Simulation summary

Formula; Symmetry; System; Method; Result
CuHfP₂; P4/nmm; Ag replacing Cu, 1 of 8 replaced; r2SCAN; density of states within about 0.4 eV of the Fermi level 0.253 states/eV per atom
Fe2Si; P-62m; Cu substituting for Fe (13-fold site), 1 in 18; r²SCAN+rVV10; "density of states within about 0.4 eV of the Fermi level 0.458 states/eV per atom; spin polarisation near the Fermi level -61.99 %; net spin moment of the cell 35.95 μB; largest spin moment on one atom 2.643 μB"